Calculated properties

Formula  System  Method  Remark  Result
amorphous SiO2 surface with an OH density of 4.1 nm⁻²  reaction [C2H3O2]* + Mo(PhEt)2 → [C2H3O2]Mo(PhEt)* + PhEt (Mo(PhEt)2 = bis(ethylbenzene)molybdenum) at a full inhibitor layer of acetic acid (bound by AcOH + OH* → C2H3O2* + H2O; 3.4 per nm²), less one molecule per cell,, 1.45 nm² cell, gas at 10 Pa  transition-state theory on rev-vdW-DF2//r2SCAN+rVV10  not checked against measurements; a structure isn't fully relaxed; from a constrained structure, not a true saddle; one patch of a glass that a learned potential made; the constraint may raise the top; the products lie above the transition state; the slab has a lower form; with estimated vibrations  Arrhenius activation energy referenced to the adsorbed state at 250 °C 1.62 eV; common logarithm of the forward reaction rate coefficient (per second, from the adsorbed state) at 250 °C -2.8
non-crystalline Si3N4 with 4.3 surface NH2 and 4.3 surface NH per square nanometer  reaction C3H7Cl2Si* + H2 → C3H8Cl2Si + H* at a full inhibitor layer of trichloro(propyl)silane (bound by Si(nPr)Cl3 + H* → SiC3H7Cl2* + HCl; 2.6 per nm²), 1.16 nm² cell, gas at 10 Pa  transition-state theory on HSE06-D3(BJ)//r2SCAN+rVV10  r2SCAN+rVV10 missed its lab check on layers' densities and losses; a higher saddle may lie on the way; its edge-sharing tetrahedra may be unusually reactive; one patch of a glass that a learned potential made; the slab has a lower form  Arrhenius activation energy referenced to the adsorbed state at 250 °C 2.00 eV; common logarithm of the forward reaction rate coefficient (per second, from the adsorbed state) at 250 °C -9.3; log10 of the rate constant of the reverse reaction in s⁻¹ at 250 °C -0.4; log10 of the reactive uptake coefficient at 250 °C -22.2